1. CdI2-type GeI2: r2SCAN with the gap of HSE06, with independent particles highest principal refractive index n_max (1310 nm) 2.98
2. CdI2-type MgBr2: r2SCAN with the gap of HSE06, with independent particles highest principal refractive index n_max (1310 nm) 1.87